## InGaSe2 [R3m], sheet, 1 layer
PBEsol+D3(BJ) results
remark: doubtful: it includes the strain energy of another functional's geometry
E_form: -0.34 eV atom⁻¹

## BN [I-4m2], Si_B, -2% equibiaxial strain parallel to (001), Si doping level 12.5%
DFT-PBE results
calculated largest eigenvalue gap in the neighborhood of the Fermi level: 3.368 eV
calculated gap between the highest occupied and lowest unoccupied levels: 0.000 eV
measured: undoped BN (h-BN, P63/mmc): band gap = 6.1 eV